Computed values

formula	space group	system	theory	IP [eV]
AcHO2	P21/m	(100) surface, 4.3 Å film	r2SCAN+D3(BJ)-ATM	4.7
CsLiPbSe₂	-	thin (001)-oriented layer, thickness ≈ 10 Å, indices referred to the ordered cell	DFT-PBEsol	3.8